Calculated properties

## Sr₂NbO₄ (P4/mmm)
r2SCAN+rVV10 results
mass per unit volume: 5.39 g/cm³
formation energy ΔEcp relative to the most competing phases: 36 meV per atom
cohesive energy: 6.24 eV/atom
DOS at EF: 0.16 per eV per atom

## SrOsO₃ (Pm-3m)
DFT (r2SCAN) results
mass per unit volume: 8.71 g/cm³
formation energy ΔEcp relative to the most competing phases: 101 meV per atom
cohesive energy: 5.59 eV/atom
DOS at EF: 0.18 per eV per atom

## Ti₅Al₂C₂N (R-3m)
DFT (r2SCAN) results
mass per unit volume: 4.28 g/cm³
formation energy ΔEcp relative to the most competing phases: 7 meV per atom
cohesive energy: 6.10 eV/atom
DOS at EF: 0.41 per eV per atom

## AuTe₂Cl (Cmcm)
r2SCAN+rVV10 results
mass per unit volume: 7.59 g/cm³
cohesive energy: 2.88 eV/atom
DOS at EF: 0.057 per eV per atom

## ZrTiAs (I4/mmm)
r2SCAN+rVV10 results
mass per unit volume: 6.75 g/cm³
formation energy ΔEcp relative to the most competing phases: -90 meV per atom
cohesive energy: 5.78 eV/atom
DOS at EF: 0.46 per eV per atom

## NaCu₂S₂ (R-3m)
r2SCAN+rVV10 results
mass per unit volume: 4.03 g/cm³
formation energy ΔEcp relative to the most competing phases: 66 meV per atom
cohesive energy: 3.68 eV/atom
DOS at EF: 0.30 per eV per atom

## ScGaC (Cmcm)
DFT (r2SCAN) results
mass per unit volume: 5.07 g/cm³
formation energy ΔEcp relative to the most competing phases: 8 meV per atom
cohesive energy: 5.35 eV/atom
DOS at EF: 0.08 per eV per atom

## Ba₂NF (R-3m)
DFT (r2SCAN) results
mass per unit volume: 5.56 g/cm³
formation energy ΔEcp relative to the most competing phases: -10 meV per atom
cohesive energy: 4.39 eV/atom